Q: What does DFT-r2SCAN give for orthorhombic Cr<sub>2</sub>MnB<sub>4</sub> (chromium manganese boride) (space group Immm)?
A: The formation energy is -0.33 eV/atom.